Crystal	Symmetry	System	experimental value	Functional	Remark	Result
Ge7 Ir3	Im-3m	-	a = 8.752 Å (Ir3Sn7 type)	r²SCAN	-	a 8.704 Å
elementary step Al(CH<sub>3</sub>)<sub>2</sub>Cl* → Al(CH<sub>3</sub>)<sub>2</sub>* + Cl* on the Al-terminated (001) surface of θ-phase CuAl<sub>2</sub> at a preadsorbed N coverage of 10.9 nm⁻²	-	surface cell area 1.46 nm²	-	harmonic transition-state theory on rev-vdW-DF2	this method missed its lab check on clean surfaces' barriers; the surface itself rearranges; may include a further rebuilding of the surface	log10 of the forward rate coefficient in s⁻¹ at 200 °C 4.2; log10 of the forward rate coefficient in s⁻¹ at 300 °C 5.8; log10 of the forward rate coefficient in s⁻¹ at 400 °C 7.0; log10 of the reverse reaction rate per site in s⁻¹ at unit coverages and 300 °C 12.6
BuOH adsorbed on bare Mo(110)	-	not dissociated, surface concentration 0.89E14 cm-2	-	r2SCAN+rVV10	-	deformation energy of the surface 0.07 eV; deformation energy of the adsorbate 0.05 eV; interaction energy between the deformed adsorbate and the deformed surface -1.40 eV; nonlocal vdW term of the adsorption energy -0.45 eV
gas-phase ion-pair formation e⁻ + AlMe3(py) → AlMe2(py)⁺ + CH3⁻ + e⁻	-	py: pyridine	-	ωB97M-V//ωB97X-D3(BJ)	not checked against measurements	0 K thermochemical limit for the reaction 7.98 eV
a-InGaZnO (In:Ga:Zn = 1:1:4)	-	O atom (bonded to 1 In and 3 Zn; 3.62 Å from the defect) at interstitial H (charge -1; as a hydroxyl; nearest metals Zn at 2.4 Å, Zn at 2.4 Å, Ga at 3.1 Å, In at 3.4 Å and Ga at 3.4 Å)	-	r²SCAN	such values missed their lab check; a learned potential made the glass; metals trap two of the electrons, and in HSE06 such forms are almost never as stable as charge +1	oxygen-17 quadrupolar coupling C_Q -2.33 MHz; EFG asymmetry parameter η 0.82
ZrO<sub>2</sub>:Dy (12.5 cat%) in the monoclinic P21/c phase with compensating V_O on 3.12% of sites	-	fully relaxed, single Zr<sub>28</sub>Dy<sub>4</sub>O<sub>62</sub> SQS	-	LDA	-	mean static dielectric constant at fixed strain 19.1; lowest principal static dielectric constant at constant strain 16.4; middle principal static relative permittivity at fixed strain 19.5; largest principal static dielectric constant at fixed strain 21.3
monoclinic HfO2	P21/c	F on O's site next to Sn on Hf's site, in its lowest form at each charge	-	HSE06	not checked against measurements	relaxation volume at charge +1, Fermi level at the top of the valence band -0.1 Å³; relaxation volume (charge state +1, electron reservoir at the CBM) 0.0 Å³; slope of defect formation energy vs. (001) biaxial tensile strain, charge state +1, Fermi level at VBM 48 meV/%; ∂E<sub>form</sub>/∂ε for [100] uniaxial loading with free lateral relaxation, tensile strain positive, charge +1, Fermi energy at the VBM 38 meV/%
amorphous InGaZnO<sub>4</sub> with a low mass density of 5.24 g cm⁻³	-	In atom (bonded to 5 O at 2.09 to 2.22 Å), no defects, quench #4	-	r2SCAN with semicore states	such values missed their lab check, which had only other elements; a learned potential made the glass	¹¹⁵In quadrupole coupling C_Q (eQV_zz/h) 242 MHz